Simulation summary

According to DD-PBE0 on HSE06 geometries, the Mo interstitial (Mo_i) in silicon (charge +1, spin 1/2, about C3v symmetry, nucleus: Si with 4 Si at 2.34 to 2.46 Å and 1 Mo at 2.44 Å, 2.44 Å from the atom with the most spin, mean of 3 alike) (remark: sensitive to the k-mesh) has a Voronoi atomic spin population ρ of 0.024 electrons.